* monoclinic ZrO2 (P21/c), F on O's site next to N on O's site: HSE06 (remark: F_O–N_O(+6) may not be converged) binding energy (positive if they attract) (F_O(+1) + N_O(+5) → F_O–N_O(+6)) -0.58 eV
* cuprite dicopper oxide, chlorine replacing oxygen adjacent to a vacant oxygen site: r²SCAN binding energy (positive if they attract) (Cl_O(+1) + v_O(0) → Cl_O–v_O(+1)) 0.69 eV, binding energy (positive if they attract) (Cl_O(0) + v_O(0) → Cl_O–v_O(0)) 0.35 eV
* zincblende aluminium arsenide (F-43m, #216), vacant aluminum site adjacent to the hydrogen interstitial: HSE06 (remark: v_Al–H_i can rearrange into a lower defect; v_Al can rearrange into a lower defect) binding energy (positive if they attract) (v_Al(0) + H_i(+1) → v_Al–H_i(+1)) 1.33 eV, binding energy (positive if they attract) (v_Al(-1) + H_i(+1) → v_Al–H_i(0)) 1.91 eV, binding energy (positive if they attract) (v_Al(-2) + H_i(+1) → v_Al–H_i(-1)) 2.29 eV, binding energy (positive if they attract) (v_Al(-1) + H_i(-1) → v_Al–H_i(-2)) 2.28 eV
* zincblende gallium monoarsenide, carbon replacing arsenic adjacent to gallium on the arsenic site: r²SCAN binding energy (positive if they attract) (C_As(-1) + Ga_As(+1) → C_As–Ga_As(0)) 0.32 eV, binding energy (positive if they attract) (C_As(-1) + Ga_As(0) → C_As–Ga_As(-1)) 0.14 eV, binding energy (positive if they attract) (C_As(-1) + Ga_As(-1) → C_As–Ga_As(-2)) -0.11 eV, binding energy (positive if they attract) (C_As(-1) + Ga_As(-2) → C_As–Ga_As(-3)) -0.46 eV
* monoclinic gallia, nitrogen replacing oxygen adjacent to sulfur replacing oxygen: HSE06 binding energy (positive if they attract) (N_O(+1) + S_O(+2) → N_O–S_O(+3)) 1.28 eV, binding energy (positive if they attract) (N_O(+1) + S_O(0) → N_O–S_O(+1)) 1.83 eV, binding energy (positive if they attract) (N_O(-1) + S_O(0) → N_O–S_O(-1)) 0.04 eV
* hexagonal germanium oxide, silicon replacing germanium adjacent to a vacant germanium site: PBE0 (remark: Si_Ge–v_Ge(-4) may not be converged; Si_Ge–v_Ge can rearrange into a lower defect; v_Ge(-4) may not be converged; v_Ge can rearrange into a lower defect) binding energy (positive if they attract) (Si_Ge(0) + v_Ge(-4) → Si_Ge–v_Ge(-4)) -0.37 eV
* wurtzite gallium mononitride (P6_3mc, #186), iron replacing gallium adjacent to indium replacing gallium: HSE06 binding energy (positive if they attract) (Fe_Ga(0) + In_Ga(0) + h⁺ → Fe_Ga–In_Ga(+1)) 0.07 eV, binding energy (positive if they attract) (Fe_Ga(0) + In_Ga(0) → Fe_Ga–In_Ga(0)) 0.02 eV, binding energy (positive if they attract) (Fe_Ga(-1) + In_Ga(0) → Fe_Ga–In_Ga(-1)) 0.02 eV
* baddeleyite-type hafnium dioxide, carbon replacing oxygen adjacent to the fluorine interstitial: HSE06 (remark: C_O–F_i(+3) can rearrange into a lower defect; C_O–F_i can rearrange into a lower defect; F_i can rearrange into a lower defect) binding energy (positive if they attract) (C_O(+4) + F_i(-1) → C_O–F_i(+3)) 2.42 eV
* zinc-blende SiGe (F-43m), C on Si's site next to Sb on Si's site, an ordered alloy: HSE06 (remark: C_Si–Sb_Si(+1) can rearrange into a lower defect; C_Si(0) can rearrange into a lower defect) binding energy (positive if they attract) (C_Si(0) + Sb_Si(+1) → C_Si–Sb_Si(+1)) 0.08 eV
* 4H-carborundum (P6_3mc, #186), phosphorus replacing carbon adjacent to silicon on the carbon site: r²SCAN binding energy (positive if they attract) (P_C(+1) + Si_C(+1) → P_C–Si_C(+2)) -0.24 eV, binding energy (positive if they attract) (P_C(+1) + Si_C(0) → P_C–Si_C(+1)) 0.00 eV
* Si2N2O (Cmc21), O on N's site next to interstitial H: PBE0 (remark: O_N–H_i(+2) is lower with its parts further apart) binding energy (positive if they attract) (O_N(+1) + H_i(+1) → O_N–H_i(+2)) -1.05 eV
* rutile tin(IV) oxide (P4_2/mnm, #136), nitrogen replacing oxygen adjacent to antimony replacing tin: r²SCAN binding energy (positive if they attract) (N_O(0) + Sb_Sn(+1) → N_O–Sb_Sn(+1)) 0.11 eV, binding energy (positive if they attract) (N_O(-1) + Sb_Sn(+1) → N_O–Sb_Sn(0)) 0.82 eV